Ga10NiPr3 (space group Pmmm)
functional: r²SCAN
ħΩ_p: 3.6 eV
v_F,rms: 0.64 ×10⁶ m/s
sum of the spin-up and spin-down DOS at the Fermi energy: 0.24 per eV per atom
λ_e-ph: 0.39
transport electron-phonon coupling constant: 0.40
median phonon energy weighted by α_tr²F(ω)/ω: 11 meV

SnAgY (space group P6_3mc)
functional: r²SCAN
Drude plasma frequency in the a direction: 2.0 eV
Drude plasma energy ħω_p in the c direction: 1.2 eV

ε-NiIn (space group P6/mmm)
functional: r²SCAN
ħΩ_p: 5.2 eV
v_F,rms: 0.65 ×10⁶ m/s
sum of the spin-up and spin-down DOS at the Fermi energy: 0.41 per eV per atom
λ_e-ph: 0.18
transport electron-phonon coupling constant: 0.19
median phonon energy weighted by α_tr²F(ω)/ω: 16 meV

Al11Zr4Ge (space group Pmmm)
functional: r²SCAN
ħΩ_p: 4.3 eV
v_F,rms: 0.64 ×10⁶ m/s
ω_log: 23 meV
coupling-weighted RMS phonon energy: 27 meV
EPC constant λ × second moment of the phonon energy ⟨ω²⟩: 210 meV²
λ-weighted median phonon energy: 23 meV

Zr3HfN (space group Pm-3m)
functional: PBEsol + SOC
ħΩ_p: 4.4 eV
v_F,rms: 0.40 ×10⁶ m/s
ω_log: 15 meV
coupling-weighted RMS phonon energy: 21 meV
EPC constant λ × second moment of the phonon energy ⟨ω²⟩: 210 meV²
λ-weighted median phonon energy: 16 meV

ordered Ta0.5Nb0.5Pt (space group Cmmm)
functional: PBEsol + SOC
ħΩ_p: 6.3 eV
v_F,rms: 0.65 ×10⁶ m/s
sum of the spin-up and spin-down DOS at the Fermi energy: 0.56 per eV per atom
λ_e-ph: 0.34
transport electron-phonon coupling constant: 0.38
median phonon energy weighted by α_tr²F(ω)/ω: 17 meV

Cu7Mn (space group Fm-3m)
functional: GGA-PBEsol
plasma energy ħω_p per spin: 3.2 eV
Fermi-level DOS for each spin direction: 0.18 per eV per atom
λ_ep in each spin channel: 0.14
electron–phonon transport coupling constant λ_tr for carriers of either spin: 0.15

Sn2RhCa (space group Cmcm)
functional: PBEsol + SOC
Drude plasma frequency in the a direction: 4.7 eV
b-axis plasma energy: 3.6 eV
Drude plasma energy ħω_p in the c direction: 3.7 eV

ZrVP (space group Pnma)
functional: r²SCAN
ħΩ_p: 2.7 eV
v_F,rms: 0.32 ×10⁶ m/s
sum of the spin-up and spin-down DOS at the Fermi energy: 0.43 per eV per atom
λ_e-ph: 0.32
transport electron-phonon coupling constant: 0.30
median phonon energy weighted by α_tr²F(ω)/ω: 27 meV

TiP2 (space group Pnma)
functional: r²SCAN
ħΩ_p: 2.2 eV
v_F,rms: 0.37 ×10⁶ m/s
ω_log: 29 meV
coupling-weighted RMS phonon energy: 33 meV
EPC constant λ × second moment of the phonon energy ⟨ω²⟩: 260 meV²
λ-weighted median phonon energy: 32 meV

GaNi2Mg3 (space group Fd-3m)
functional: r²SCAN
ħΩ_p: 4.3 eV
v_F,rms: 0.53 ×10⁶ m/s
sum of the spin-up and spin-down DOS at the Fermi energy: 0.39 per eV per atom
λ_e-ph: 0.19
transport electron-phonon coupling constant: 0.19
median phonon energy weighted by α_tr²F(ω)/ω: 19 meV

In5IrYb (space group P4/mmm)
functional: r²SCAN
Drude plasma frequency in the a direction: 4.5 eV
Drude plasma energy ħω_p in the c direction: 3.9 eV